crystal; space group; case; theory; result
Ca6Ba; R-3; -; DFT-PBEsol; "a 16.44 Å; c lattice constant 3.794 Å; theoretical density 2.119 g/cm³; average nearest-neighbor distance 3.748 Å"
Sn4Pt; Ccce; +1% strain along the [100] axis, no transverse cell relaxation; rVV10; average DOS within approximately ±0.2 eV of the Fermi level 0.325 states/eV per atom
In2Al5P6As; R3m; -0.75% biaxial strain in the (11-20) plane; PET-OMAD-S (machine-learned potential); "E(ε) − E(0) 1.163 meV atom⁻¹; direction-averaged in-plane stress σ_ip (positive for tension) -1.111 GPa"
Rb3SiH7; P4/mbm; in the K3SiH7 lattice; DFT-PBEsol; calculated minimum vertical band gap 2.512 eV